Q: What does DFT-r2SCAN give for orthorhombic CuO₂SSr₂ (space group Immm) (remark: doubtful: the cell and its end members may not have kept one structure)?
A: The mixing enthalpy with respect to Immm Sr₂CuO₃ and Immm Sr₂CuS₃ is 241.6 meV per atom.